| Crystal | Symmetry | Case | Theory | Result |
|---|---|---|---|---|
| Pd5Cu3 | Cmmm | neutral Pd vacancy (site 3 of 3), 32-atom cell | MVS | N(E) within ~0.4 eV of EF 0.867 states/eV per atom |
| FeCo2 intermetallic | R3m | Mn atom occupying a Co lattice site (MnCo) (16-fold site), 1 in 16 | mBEEF | N(E) within ~0.4 eV of EF 0.656 states/eV per atom; degree of spin polarisation around EF -59.37 %; net spin magnetisation per cell 52.21 Bohr magnetons; largest on-site spin moment 3.661 Bohr magnetons |
| YZrBi intermetallic | I4/mmm | - | r2SCAN | N(E) within ~0.4 eV of EF 0.910 states/eV per atom |
| SnGe4Si | P1 | neutral Ge-on-Si antisite (next to 2 Ge and 2 Sn), 24-atom cell | r2SCAN | N(E) within ~0.4 eV of EF 0.035 states/eV per atom |
| A15 Nb3Pt | Pm-3n | - | AM05 | N(E) within ~0.4 eV of EF 1.114 states/eV per atom |
| Au2Ag7PdSn2 intermetallic | Cm | - | MS-PBEl | N(E) within ~0.4 eV of EF 0.286 states/eV per atom |
| BaAgIn6 intermetallic | P4/mmm | - | r²SCAN+D3(BJ)-ATM | N(E) within ~0.4 eV of EF 0.312 states/eV per atom |
| Sb8Te3 | R-3m | Nb atom occupying a Sb lattice site (NbSb) (site 2 of 4), 4.17% Nb | mBEEF | N(E) within ~0.4 eV of EF 0.327 states/eV per atom |